Calculated properties

At the r2SCAN+SOC level, a (110) slab of Ti2MoAu (P4/mmm, tetragonal) (slab thickness = 9.1 Å) shows a density of electronic states g(E) within roughly 0.2 eV on either side of the Fermi level of 0.786 states/eV per atom.
According to DFT (LDA), the (11-20) surface of Mg2Cd3SSe4 (R3m) (6.3 Å film) has an E_vac − E_CBM of 3.85 eV.
At the DFT (r2SCAN) level, a neutral oxygen vacancy (V_O) (4-fold site) in RbFeS2O8 (P-3, trigonal) (simulation box of 36 atoms) (remark: not the ground state) shows a total spin moment m_s of the cell of 15 μ_B and a maximum local spin moment of 4.095 μ_B.
At the hybrid DFT (HSE06) level, Ti4Mo2Si5 (C2/c, monoclinic) shows a density of electronic states g(E) within roughly 0.4 eV on either side of the Fermi level of 0.311 states/eV per atom.
At the hybrid DFT (HSE06) level, a bismuth dopant on an arsenic site (Bi_As) (site 1 of 2) in Sc4As3Te (P6_3/mmc, hexagonal) (16.7% Bi doping) shows a density of electronic states g(E) within roughly 0.4 eV on either side of the Fermi level of 0.286 states/eV per atom.
According to DFT (r2SCAN), a mercury dopant on a sodium site (Hg_Na) in NaAg3HfS4 (P-43m, cubic) (sublattice concentration 1/4) has an energy of substitution of 3.31 eV.
At the r2SCAN+D3(BJ)-ATM level, a (110) slab of LaYSc2O6 (Pmn2_1, orthorhombic) (slab thickness = 9.3 Å) shows an E_vac − E_VBM of 4.97 eV.
According to DFT (r2SCAN), a neutral iridium vacancy (V_Ir) in Sr2Ir2O7 (Fd-3m, cubic) (pure-element reservoirs, 44-atom supercell) (remark: doubtful) has a formation enthalpy of 4.81 eV.
According to OFR2, substitutional niobium (Nb_Ag) in hcp Ag (P6_3/mmc, hexagonal) (6.25% Nb doping) has a density of electronic states g(E) within roughly 0.4 eV on either side of the Fermi level of 0.414 states/eV per atom.
According to DFT (r2SCAN), a rubidium dopant on a cesium site (Rb_Cs) in Cs2NaCeCl6 (Fm-3m, cubic) (sublattice concentration 1/8) has an energy of substitution of 0.31 eV.
According to PET-OMAD-S (machine-learned potential), a neutral niobium vacancy (V_Nb) in TaNb4Ga3 (C2/c, monoclinic) (pure-element reservoirs, 32-atom supercell) has a formation enthalpy of 2.69 eV.
At the DFT (LDA) level, the (11-20) surface of NbPtGe (P-6m2) (12.9 Å film) shows a work function φ of 4.98 eV.
According to DFT-PBEsol, a carbon dopant on a boron site (C_B) in TaAlB (C2/c, monoclinic) (sublattice concentration 1/10) has an energy of substitution of 1.73 eV.
At the DFT-PBEsol level, a titanium dopant on a manganese site (Ti_Mn) in L21 MnCo2Al (sublattice concentration 1/8) shows an a-axis lattice constant of 5.643 Å, an average distance from the dopant site to its 8 nearest neighbors of 2.456 Å and a change in cell volume per atom of 0.985 %.
According to DFT-PBEsol, ScTlGeCl6 (P312, trigonal) has a directionally averaged hole effective mass (harmonic mean) of 2.748 m₀, a G_VRH of 6.10 GPa, a VRH-averaged elastic modulus E of 16.50 GPa, an elastic stiffness c11 of 36.44 GPa and an elastic stiffness c12 of 24.72 GPa.
According to DFT (r2SCAN), BaBi2As (C2/m, monoclinic) has a formation energy from the elements of -0.58 eV per atom.
According to DFT-PBEsol, Ge substituting for Sb in LiCa3SbO6 (R-3c) (1 in 4) has an energy of substitution of 0.96 eV.
At the DFT (r2SCAN) level, a (110) slab of CdZn2O3 (I4/mmm, tetragonal) (slab thickness = 4.5 Å) shows a ⟨d_NN⟩ of 2.122 Å, a distance between the top and bottom atomic planes of the slab of 2.528 Å and a minimum interatomic distance of 2.065 Å.
According to hybrid DFT (HSE06), neutral scandium on the gallium site (Sc_Ga) in Sc5Ga2Sn (Fmmm, orthorhombic) (pure-element reservoirs, 32-atom supercell) (remark: doubtful: it includes the strain energy of another functional's geometry) has a formation enthalpy of 3.39 eV.
According to DFT (r2SCAN), PdCuAu6 (I4/mmm, tetragonal) has an average volume per atom of 16.5 Å³ per atom.
At the DFT-PBEsol level, Ti4SiC2As (P-6m2, hexagonal) shows a lowest q = 0 optical phonon frequency ν_opt (minus sign if imaginary) of 127.5 1/cm.
According to PET-OMat-S (machine-learned potential), Mg2Rh6C (Fm-3m, cubic) (remark: without LO-TO splitting) has a highest Γ-point phonon frequency of 551 1/cm.
According to DFT-PBEsol, a molybdenum dopant on a silicon site (Mo_Si) in orthorhombic MgSiN2 (sublattice concentration 1/8) has a total spin moment m_s of the cell of 2 μ_B and a maximum local spin moment of 1.438 μ_B.
According to DFT-PBEsol, a (101) slab of Nb4ZnSi (P4/mcc, tetragonal) (slab thickness = 3.9 Å) has a work function φ of 4.20 eV.